{"formula": "wurtzite AlN", "sg": "P63mc", "case": "C on N's site next to Li on Al's site, charge 0, spin 1/2, about Cs symmetry, nucleus: N with 4 Al at 1.88 to 1.92 Å, 3.3 Å from the atom with the most spin, mean of 2 alike", "xc": "DD-PBE0 on HSE06 geometries", "remark": "this charge is never the stable one", "¹⁴N Fermi contact hyperfine constant [MHz]": 4.23, "dipolar hyperfine coupling T of ¹⁴N (A∥ = A_iso + 2T) [MHz]": 1.84, "spin density integrated over the atom's Voronoi cell [electrons]": 0.032}
{"formula": "h-boron nitride", "case": "aluminum–beryllium complex (Al_{B}–Be_{B}), at the measured lattice, charge 0, spin 1/2, about C1 symmetry, nucleus: N with 3 B at 1.43 to 1.47 Å, 2.46 Å from the atom with the most spin", "xc": "DD-PBE0 on HSE06 geometries", "¹⁴N Fermi contact hyperfine constant [MHz]": 2.92, "dipolar hyperfine coupling T of ¹⁴N (A∥ = A_iso + 2T) [MHz]": 1.53, "e²Qq/h (¹⁴N) [MHz]": 0.50, "spin density integrated over the atom's Voronoi cell [electrons]": 0.025}
{"formula": "wurtzite gallium nitride", "sg": "No. 186", "case": "calcium–phosphorus complex (Ca_{Ga}–P_{N}), charge 0, spin 1/2, about C3v symmetry, nucleus: N with 4 Ga at 1.95 to 1.97 Å, 3.13 Å from the atom with the most spin, mean of 3 alike", "xc": "DD-PBE0 on HSE06 geometries", "¹⁴N Fermi contact hyperfine constant [MHz]": 7.01, "dipolar hyperfine coupling T of ¹⁴N (A∥ = A_iso + 2T) [MHz]": 3.34, "e²Qq/h (¹⁴N) [MHz]": 0.44, "spin density integrated over the atom's Voronoi cell [electrons]": 0.062}
{"formula": "β-Si3N4", "sg": "P63/m", "case": "C on Si's site next to Ge on Si's site, charge +1, spin 1/2, about C1 symmetry, nucleus: N with 2 Si at 1.73 to 1.74 Å and 1 Ge at 1.82 Å, 2.74 Å from the atom with the most spin", "xc": "r2SCAN on HSE06 geometries", "remark": "in a test radical the isotropic part was over 25% off the all-electron value", "¹⁴N Fermi contact hyperfine constant [MHz]": 10.6, "dipolar hyperfine coupling T of ¹⁴N (A∥ = A_iso + 2T) [MHz]": 5.27}